DFT results

ωB97M-V/SMD//B3LYP-D4 run on third transition state in the aqueous cleavage of the Ti-O bond of Ti(OSiH3)2(OH)-OSiH3 (a cluster model of a silicate of Ti) by H2O2 (keeping its O-O bond), 3 further explicit waters, etchant at 1 mol/L, a path on which the metal first binds the new group; at this point: 2 H transfers finished: Ti–O(leaving group) Wiberg bond index = 0.90, IAO partial charge of the central Ti = 1.47 e, IAO partial charge of the leaving oxygen atom = -0.89 e
ωB97M-V/SMD//B3LYP-D4 run on transition state in the aqueous cleavage of the Ti-O bond of Ti(OSiH3)2(OH)-OSiH3 (a cluster model of a silicate of Ti) by water, 3 further explicit waters, in pure water, hydrolysis; at this point: Ti-O breaks finished: Ti–O(leaving group) Wiberg bond index = 0.07, IAO partial charge of the central Ti = 1.49 e, IAO partial charge of the leaving oxygen atom = -0.88 e